AuKS (space group Cmcm, orthorhombic) by r2SCAN+rVV10 → calculated density 5.65 g cm⁻³, decomposition energy (negative if stable) -22 meV atom⁻¹, E_coh per atom 3.45 eV/atom